SrCaO2 (R-3m), As substituting for O, 1 in 14 by mBJ -> net spin magnetic moment per cell 1 Bohr magnetons, max. atomic spin moment ms 0.418 Bohr magnetons
AgPS3 (C2/m), neutral P_i center, supercell of 30 atoms by MS2 -> net spin magnetic moment per cell 1 Bohr magnetons, max. atomic spin moment ms 0.181 Bohr magnetons
Si2GeSn (P-4m2), Mg substituting for Sn, under +2% of biaxial strain in the (001) plane, 12.5% Mg by revTPSS (remark: doubtful: the moment doesn't fit the electron count, so bands are partly filled on this k-mesh) -> net spin magnetic moment per cell 0.883 Bohr magnetons, max. atomic spin moment ms 0.045 Bohr magnetons
Mg2SnGeO6 (R3), neutral Ge vacancy, 40-atom cell by PBEsol -> net spin magnetic moment per cell 4.001 Bohr magnetons, max. atomic spin moment ms 0.474 Bohr magnetons
Ti2NbVO8 (P1), Co substituting for Ti (site 2 of 2), 1 in 6 by LDA (remark: doubtful: the moment doesn't fit the electron count, so bands are partly filled on this k-mesh) -> net spin magnetic moment per cell 4.416 Bohr magnetons, max. atomic spin moment ms 1.658 Bohr magnetons
MnZnS2 (P3m1), Fe_Mn center, 1 in every 9 substituted by LDA (remark: not the ground state; doubtful: the moment doesn't fit the electron count, so bands are partly filled on this k-mesh) -> net spin magnetic moment per cell 43.37 Bohr magnetons, max. atomic spin moment ms 4.374 Bohr magnetons
HfSnGe2Si2N8 (P1), neutral V_Ge center (site 1 of 2), supercell of 28 atoms by WC -> net spin magnetic moment per cell 2 Bohr magnetons, max. atomic spin moment ms 0.389 Bohr magnetons
Na2FeO4 (sodium ferrate) (Cmcm), neutral V_O center (4-fold site), supercell of 28 atoms by PBE -> net spin magnetic moment per cell 8 Bohr magnetons, max. atomic spin moment ms 1.410 Bohr magnetons